Calculated properties

According to ωB97X-D3(BJ), gaseous AlH2(SMe)⁺ (doublet, cation of: dihydrido(methanethiolato)aluminium) has a Hirshfeld partial charge on aluminum of 0.69 e, a Hirshfeld atomic charge of each terminal H bound to the Al centre of -0.10 e, a Hirshfeld charge on the methanethiolato ligand of 0.52 e, a spin population (Hirshfeld) of the aluminum atom of 0.05, a Hirshfeld spin population on each terminal H atom bonded to the central Al of 0 and a Hirshfeld spin population on the methanethiolato ligand of 0.95.
According to ωB97X-D3(BJ), gaseous AlMe2(NSi2H6)⁻ (doublet, anion of: (disilylamido)dimethylaluminium) has a Hirshfeld partial charge on aluminum of 0.16 e, a Hirshfeld fragment charge per coordinated methyl group of -0.32 e, a Hirshfeld charge on the disilylamido ligand of -0.53 e, a spin population (Hirshfeld) of the aluminum atom of 0.72, a Hirshfeld spin population on each methyl ligand of 0.09 and a Hirshfeld spin population on the disilylamido ligand of 0.11.
According to ωB97X-D3(BJ), gaseous AlMe2(NH2)⁺ (doublet, cation of: amidodimethylaluminium) has a Hirshfeld partial charge on aluminum of 0.74 e, a Hirshfeld fragment charge per coordinated methyl group of -0.06 e, a Hirshfeld charge on the NH2 ligand of 0.37 e, a spin population (Hirshfeld) of the aluminum atom of 0.03, a Hirshfeld spin population on each methyl ligand of 0.05 and a Hirshfeld spin on NH2 of 0.88.
According to ωB97X-D3(BJ), gaseous AlF2Cl⁻ (doublet, anion of: chlorodifluoroaluminium) has a Hirshfeld partial charge on aluminum of 0.16 e, a net charge on each F atom from Hirshfeld population analysis of -0.38 e, a Hirshfeld partial charge on chlorine of -0.39 e, a spin population (Hirshfeld) of the aluminum atom of 0.82, a Hirshfeld atomic spin population of each F of 0.05 and a spin population (Hirshfeld) of the chlorine atom of 0.08.